formula & symmetry & case & theory & formation energy E$_f$ [eV] \\
\hline
LaPtSb (lanthanum platinum antimonide) & No. 216 & neutral La vacancy, 24-atom cell, μ$_i$ = μ$_i$(pure element) & PBEsol & 5.37 \\